First-principles data

formula	space group	system	functional	remark	result
GaN(10-10), with one NH2 on each top Ga and one H on each top N	-	band of the wag of NH2 bonded to Ga (mixed with the Ga-N stretch of NH2 bonded to Ga; the lower in wavenumber of 2 such; one mode per cell) at the reacting site after the step N-H* + HfCl4 → N-HfCl3* + HCl, 1.0 nm² cell	PBEsol	not checked against measurements; the product may have lower forms; less sure, as it couples to atoms that were held	infrared intensity (per cell, field normal to the surface) 8.6 km/mol
clean NiSi(010) surface (indexed in Pnma with b as the shortest axis)	-	surface Ni atom (bonded to 3 Si, and to Si of the adsorbate; 0.1 Å below the adsorbate-free surface's top heavy atom) beside intact adsorbed SiH2, coverage 0.89 × 10¹⁴ cm⁻²	r²SCAN ΔSCF on r²SCAN+rVV10 geometries	its lab check passed, but had no case like this; the thin slab distorts; the surface is metastable, as it has a lower form; its calibration, in a metal, may not carry over; at best metastable, as a reacted form is lower; a bond of the surface opens	core-level Ni 2p3/2 binding energy (from the Fermi level, calibrated to one measured line) 853.06 eV
inward diffusion of O at the stepped Rh(211) surface	-	the most weakly bound atom of an adsorbed layer of 9.9 O atoms/nm² (7 per cell), with the others left on the surface, from its most stable site on the surface to that up to 2.15 Å deep	r²SCAN+rVV10 + harmonic transition-state theory on rescaled rev-vdW-DF2 geometries and vibrations	not checked against measurements; the slab may have a lower magnetic state; rough, as the saddle is mainly a motion of other atoms; the saddle leads to a state with another adatom moved	log10 of the rate constant in s⁻¹ (200 °C) 0.3; log10 of the rate constant in s⁻¹ (300 °C) 2.5; log10 of the rate constant in s⁻¹ (400 °C) 4.1
β-Si3N4(0001) with 6.0 NH2 and 6.0 NH per nm²	-	Si atom (in C6H18N3Si; bonded to 3 N, and to N of the surface) of the adsorbed product of the step N-H* + SiH(NMe2)3 → N-Si(NMe2)3* + H2, coverage 0.67 per nm²	HSE06 ΔSCF on r²SCAN+rVV10 geometries	its lab check passed, but had no case like this; the product may have lower forms	core-level Si 2p3/2 binding energy (from the vacuum level of the adsorbate-free surface, calibrated to one measured line) 105.27 eV; core-level Si 2p3/2 binding-energy shift (relative to the substrate's own line) 0.59 eV
clean monoclinic HfO2(001) substrate after ClF3 adsorption	-	coverage 0.95 per nm², reacted: split into FCl (on O) and 2 × F (on Hf), 2 Cl-F bonds opened	ωB97M-V//r²SCAN+rVV10	not checked against measurements; the surface is metastable, as it has a lower form	reactive adsorption energy from the gas (negative if exothermic) -5.47 eV
IrF6* → IrF5* + F* on Ir(211) precovered with 7.3 O/nm²	-	slab area 1.09 × 10⁻¹⁴ cm² per cell	optB88-vdW//rev-vdW-DF2	the same calculation in rev-vdW-DF2 missed its lab check on clean surfaces' barriers; the layer rearranges into a higher form than its reference, and a lower one may exist	activation barrier from the adsorbed reactant 0.95 eV
beta-Ga2O3	C2/m	Be on Ga's site next to C on O's site, charge 0, spin 1/2, on the Ga site with 4 O at a mean 1.84 Å and the O site with 3 Ga at a mean 1.87 Å, about C1 symmetry, nucleus: Ga with 4 O at 1.81 to 2.01 Å, 2.83 Å from the atom with the most spin	r²SCAN on HSE06 geometries	this charge is never the stable one; the isotropic part lacks core polarization; in a test radical the isotropic part was over 25% off the all-electron value	isotropic ⁶⁹Ga hyperfine coupling a 106 MHz; axial ⁶⁹Ga hyperfine coupling b (A∥ = a + 2b) 6.48 MHz
alpha-Al2O3	R-3c, no. 167	Si substituting for Al neighboring Ca substituting for Al (Si_{Al}–Ca_{Al}), charge -1, spin 1/2, about C1 symmetry, nucleus: O with 3 Al at 1.80 to 1.94 Å, 2.36 Å from the atom with the most spin	PBEsol on HSE06 geometries	this charge is never the stable one	isotropic ¹⁷O hyperfine coupling a -102 MHz; axial ¹⁷O hyperfine coupling b (A∥ = a + 2b) -10.8 MHz; quadrupole coupling eQVzz/h of ¹⁷O 2.00 MHz; net spin on the atom (in its Voronoi cell) 0.086 electrons
vanadium nitride (VN)	P-6m2, no. 187	vacancy-mediated Si diffusion, substitutional on the N site, paired with a N vacancy, chemical potentials limited by the elemental phases or spontaneous vacancy formation, competing compounds neglected	r2SCAN	this method missed its lab check; a structure wasn't relaxed in its final electronic state; an upper bound; diffusion in real samples may be far faster	activation energy of diffusion with equilibrium vacancies (V-rich) 4.31 eV; activation energy of diffusion with equilibrium vacancies (N-rich) 7.02 eV
niobium nitride (Nb2N)	P-31m, no. 162	vacancy-mediated Na diffusion, Nb-site substitutional–vacancy pair, vacancy also on the Nb site	r2SCAN	not checked against measurements; activation energies built on it missed their lab check	migration barrier (within the (001) plane) 3.64 eV; upper bound on the migration barrier (in all three dimensions) 3.96 eV; top of the highest hop in which the guest moves (above the lowest guest-vacancy pair) 1.47 eV
indium aluminum phosphide (InAlP2)	P-4m2, no. 115	Co substituting for In (Co_{In}), chemical potentials referenced to the elemental phases	HSE06	a hybrid suits this metal reservoir poorly; not checked against measurements	formation energy with Fermi level in mid gap 0.29 eV; most stable charge with Fermi level in mid gap -1 e; formation energy with Fermi level at valence band top (charge 0) 1.11 eV; formation energy with Fermi level at valence band top (charge -1) 1.42 eV
F⁻-induced Si–O bond scission in Si(CH3)(OH)2–OSiH3 (low-k SiCOH cluster model) in aqueous solution	-	1 extra explicit H2O, etchant concentration 1 mol/L, stepwise via adduct	ωB97M-V/C-PCM//B3LYP-D4	this method missed its lab check; with so few waters the barrier may be far off	Gibbs energy barrier at 25 °C (largest rise from the reactants or any minimum reached first) 42.2 kJ/mol; log10 of the Eyring rate per bond in s⁻¹ (25 °C, 1 mol/L of etchant) 5.4